Calculated properties

Task: estimate the r²SCAN-D4/SMD//B3LYP-D4 with no outer waters result for the aqueous equilibrium [ZnCl(H2O)5]⁺ + Cl⁻ ⇌ [ZnCl2(H2O)2] + 3 H2O (remark: the same calculation in ωB97M-V/SMD missed its lab check; the method's mean absolute error on like measurements is 8.8 log units).
Answer: log10 of the association constant at 25 °C 10.0

Q: What does r²SCAN+rVV10 on rescaled PBEsol geometries give for cleavage fracture on a (110) plane decorated with Pd_Fe substitutional defects in iron (space group Im-3m) (Pd areal density 4.55 nm⁻², i.e. 1 per 4 in-plane primitive cells, uncharged cell, interlayer spacing 1.97 Å at the cut) (remark: not checked against measurements)?
A: The W_sep(with Pd) − W_sep(pure) per Pd atom for rigid cleavage is -0.60 eV, the maximum traction under rigid separation (estimated at the PBEsol peak-traction opening) is 32.9 GPa and the peak traction change Δσ_max/σ_max,0 relative to the pure crystal (estimated at the PBEsol peak opening) is -5.7 %.

Task: estimate the r²SCAN with half a core hole result for an O atom (of a hydroxyl; neighbours Zn at 1.98 Å (which has 4 O), In at 2.06 Å (5 O); H at 0.985 Å; 0.99 Å from the defect) at interstitial H (charge +1; as a hydroxyl; nearest metals Zn at 2.3 Å, Ga at 2.5 Å, Zn at 2.5 Å, In at 2.6 Å and Zn at 2.9 Å) in amorphous phase of In-Ga-Zn-O with 1:1:4 cation stoichiometry (remark: such values missed their lab check; a learned potential made the glass; includes a lasting rearrangement of the glass).
Answer: O K-edge NEXAFS onset shift referenced to the same atom without the defect 1.58 eV and O K-edge absorption centroid shift relative to the same atom without the defect 1.62 eV

Task: estimate the ωB97M-V//ωB97X-D3(BJ) result for the gas-phase ion-pair formation e⁻ + OsO2Cl2 → OsO2Cl⁺ + Cl⁻ + e⁻ (remark: not checked against measurements).
Answer: thermochemical onset at 0 K 8.86 eV

Task: estimate the harmonic transition-state theory on rev-vdW-DF2 result for surface decomposition of CH2NH2* to CHNH2* + H* on the Si termination of tetragonal-phase MoSi2(112) (remark: this method missed its lab check on barriers; the surface itself rearranges).
Answer: log10 of the backward rate constant in site⁻¹ s⁻¹ at 300 °C and unit coverages 2.7

Q: What does hybrid DFT (HSE06) give for a single F-for-O substitution in amorphous-phase In2O3 (site-averaged, EF at the CBM, relative to ½F2 and ½O2) (remark: a learned potential made the glass; not checked against measurements; some sites trap no further electrons)?
A: The formation energy at charge +1 is -1.55 eV.

Q: What does CCSD(T)//ωB97X-D3(BJ) give for the gas-phase dissociative electron attachment e⁻ + AlCl2(AsH3) → AlCl(AsH3) + Cl⁻ (remark: not checked against measurements)?
A: The thermochemical onset at 0 K is -0.22 eV.

Task: estimate the r²SCAN+rVV10 result for rutile-type TiO2 with 2 substitutional Al on the Ti sublattice and 1 vacancy on the O sublattice per 16-formula-unit cell (lowest arrangement found, (100) film at 0% biaxial strain, space group Fmm2, the ideal rutile cell's axes) (remark: not checked against measurements; functionals give different space groups).
Answer: lattice parameter a 4.569 Å, b 4.568 Å, length of lattice vector c 2.941 Å, formula unit volume Vfu 30.68 Å^3 and max. cell-angle deviation from 90° 1.1 degrees